{"compound": "Hf1 Ni4", "space_group": "P4/mmm", "method": "r2SCAN + SOC", "magnetic anisotropy constant [MJ/m³]": 0.47, "magnetic anisotropy energy [meV per magnetic atom]": 0.35}
{"compound": "Cu4 Ni7 Zn1", "space_group": "P-1", "method": "r2SCAN + SOC", "magnetic anisotropy constant [MJ/m³]": 0.12, "magnetic anisotropy energy [meV per magnetic atom]": 0.014, "magnetic anisotropy field [T]": 1.0, "magnetic hardness parameter": 1.31, "bound on the energy product [kJ/m³]": 18}
{"compound": "Co2 Y2 Zn1", "space_group": "C2/c", "method": "r2SCAN + SOC", "magnetic anisotropy constant [MJ/m³]": 0.19, "magnetic anisotropy energy [meV per magnetic atom]": 0.055}
{"compound": "Cr1 Fe7", "space_group": "I4/mmm", "method": "r2SCAN + SOC", "magnetic anisotropy constant [MJ/m³]": -0.18, "magnetic anisotropy energy [meV per magnetic atom]": -0.013}
{"compound": "Ca3 Ge4 Mn4", "space_group": "I-43m", "method": "r2SCAN + SOC", "magnetic anisotropy constant [MJ/m³]": -0.63, "magnetic anisotropy energy [meV per magnetic atom]": -0.22}
{"compound": "Mn1 Ni1 P2 Sr1", "space_group": "I-4m2", "method": "r2SCAN + SOC", "magnetic anisotropy constant [MJ/m³]": 0.35, "magnetic anisotropy energy [meV per magnetic atom]": 0.20, "magnetic anisotropy field [T]": 2.3, "magnetic hardness parameter": 1.71, "bound on the energy product [kJ/m³]": 30}
{"compound": "Au1 Co1 La2 N1", "space_group": "P4/mmm", "method": "r2SCAN + SOC", "magnetic anisotropy constant [MJ/m³]": 0.35, "magnetic anisotropy energy [meV per magnetic atom]": 0.22}
{"compound": "Ba1 Ni1 Rh2", "space_group": "R3m", "method": "r2SCAN + SOC", "magnetic anisotropy constant [MJ/m³]": -1.67, "magnetic anisotropy energy [meV per magnetic atom]": -0.31}